At the DFT-r2SCAN level, Hg at the Σ7 (321)[-111] symmetric tilt grain boundary in fcc Al (one solute atom per 1.19 nm²) (remark: this method missed its lab check) shows a ΔE_seg for the most stable segregation site, bulk Al substitutional reference (negative = attractive) of -0.52 eV.